First-principles data

wurtzite AlN (P63mc), Ge on N's site, net spin 2 μB at charge +1 and 1 μB at charge 0 by HSE06 + one-dimensional multiphonon theory (remark: the carrier changes its orbital on the way; from an extrapolated curve; other routes probably dominate; depends on where the coupling is taken; such values missed their lab check badly, and real capture can be far faster) → direct nonradiative multiphonon hole capture cross section at T = 300 K, initial charge state 0 8.7e-23 cm², direct nonradiative multiphonon hole capture cross section at T = 150 K, initial charge state 0 3.8e-23 cm², direct nonradiative multiphonon hole capture cross section at T = 450 K, initial charge state 0 3.3e-22 cm², direct multiphonon rate coefficient for hole capture at T = 300 K into the defect with initial charge q = 0 8.1e-16 cm³/s, E$_{a}$ of the hole-capture cross-section σ$_{p}$(T) around 300 K (initial charge state q = 0) 0.06 eV